DFT results

When a Si dopant on a P site (SiP) in indium gallium aluminum phosphide InGa2AlP4 (No. 82) (1 in 16) is calculated with r2SCAN, the theoretical widest gap near the Fermi level is 1.506 eV and the theoretical gap between filled and empty levels is 0.000 eV.